Simulation summary

rev-vdW-DF2 run on Ca4AuZn (P4/mmm), (110) surface, 10.3 Å slab (remark: doubtful) finished: DOS within ~0.2 eV of EF = 1.032 states/eV per atom
HISS run on BaRuIrAs2 (I-4m2), (100) surface, 6.1 Å slab finished: theoretical energy gap = 0.0 eV
r²SCAN run on SrCaInN (Cmcm) finished: mean atomic volume = 24 Å³/atom
HISS run on In8Sn3 (C2/m), (110) surface, 4.3 Å slab (remark: doubtful) finished: DOS within ~0.2 eV of EF = 0.390 states/eV per atom
HISS+SOC run on Ti3NbMn4 (Pmmm), Cd replacing Mn (Cd_Mn) (next to 4 Nb and 4 Ti), doped with 25% cadmium finished: DOS within ~0.4 eV of EF = 0.472 states/eV per atom
r²SCAN run on La6IrP2Se3 (P-1) finished: unit-cell edge length a = 4.267 Å, unit cell dimension b = 8.728 Å, unit-cell edge length c = 9.607 Å
r²SCAN run on Ba3CaRu2O9 (P63/mmc), neutral Ca self-interstitial (Ca_i), supercell of 30 atoms (remark: not the ground state) finished: displacement d_max of the most displaced host atom = 0.865 Å
LDA run on Cs2IrClBr5 (I4mm), (100) surface, 14.7 Å film finished: electron work function = 6.0 eV